Formula & Space group & Theory & Constant-volume specific heat capacity at 298 K [J g⁻¹ K⁻¹] \\
\hline
AuScSnS$_{3}$ & Cmcm, #63 & DFT (r2SCAN) & 0.304 \\
lead metaantimonate (PbSb$_{2}$O$_{6}$) & P$\bar{3}$1m, #162 & DFT (r2SCAN) & 0.309 \\
Li10Zn4O9 & P42/nmc & DFT (r2SCAN) & 0.886 \\
PrZr3F15 & R3m & DFT (r2SCAN) & 0.571 \\
AlWO$_{4}$ & C2/m, #12 & r²SCAN+U & 0.372 \\
Na$_{3}$BN$_{2}$ & P2$_{1}$/c, #14 & DFT (r2SCAN) & 1.07 \\
NbZnO3F & C2/m & DFT (r2SCAN) & 0.520 \\
lithium hexafluorogermanate (Li$_{2}$GeF$_{6}$) & P321, #150 & DFT (r2SCAN) & 0.887 \\
Ba$_{3}$PdSn$_{2}$O$_{9}$ & P$\bar{3}$m1, #164 & DFT (r2SCAN) & 0.348 \\
SrCa(O$_{2}$)$_{2}$ & C2, #5 & DFT (r2SCAN) & 0.639 \\
orthorhombic zirconium molybdate & - & DFT (r2SCAN) & 0.496 \\
AgC$_{3}$N$_{2}$H$_{6}$S & P$\bar{1}$, #2 & r²SCAN+rVV10 & 0.685 \\
Pb2Ti3O8 & C2/m & r²SCAN+rVV10 & 0.371 \\
GdMnGe$_{2}$O$_{7}$ & Cmme, #67 & r²SCAN+U & 0.428 \\
Cu$_{2}$GaAlSe$_{4}$ & I$\bar{4}$, #82 & DFT (r2SCAN) & 0.345 \\
K$_{2}$PbP$_{4}$O$_{12}$ & I$\bar{4}$, #82 & DFT (r2SCAN) & 0.529 \\
TiOCl & Pmmn & r²SCAN+U+rVV10 & 0.621 \\
RbSmO$_{2}$ & R$\bar{3}$m, #166 & DFT (r2SCAN) & 0.330 \\
Sr$_{4}$N$_{2}$HBr & R$\bar{3}$m, #166 & DFT (r2SCAN) & 0.380 \\
Na$_{2}$ZrSe$_{3}$ & C2/m, #12 & DFT (r2SCAN) & 0.383 \\
CuScOSe & P4/nmm, #129 & DFT (r2SCAN) & 0.429 \\
GeSb$_{4}$S$_{7}$ & P2$_{1}$/m, #11 & r²SCAN+rVV10 & 0.356 \\
Ba6SrZr(BO3)6 & R-3 & DFT (r2SCAN) & 0.410 \\
Na$_{2}$S$_{4}$O$_{6}$·2H$_{2}$O & C2, #5 & DFT (r2SCAN) & 0.954 \\
GeB$_{3}$ & Imma, #74 & DFT (r2SCAN) & 0.530 \\
scheelite-type sodium pertechnetate & - & DFT (r2SCAN) & 0.611 \\
SrCo$_{2}$O$_{4}$ & P2$_{1}$/m, #11 & r²SCAN+U & 0.468 \\
scheelite-type rubidium periodate & - & DFT (r2SCAN) & 0.428 \\
Sr4OI6 & P63mc & r²SCAN+rVV10 & 0.235 \\
KTlO$_{2}$ & R$\bar{3}$m, #166 & DFT (r2SCAN) & 0.321 \\
B1 potassium bromide & - & r²SCAN+rVV10 & 0.411 \\
tin(IV) selenite (Sn(SeO$_{3}$)$_{2}$) & P2$_{1}$/c, #14 & DFT (r2SCAN) & 0.449 \\